When an O atom (bonded to 1 In, 1 Ga and 2 Zn at 1.88 to 2.18 Å) in amorphous InGaZnO4 generated with a cooling rate of 270 K/ps (pristine structure from quench run 3) is calculated with HSE06 on r2SCAN geometries (remark: such values missed their lab check; a learned potential made the glass), the NQCC C_Q for ¹⁷O is 2.44 MHz.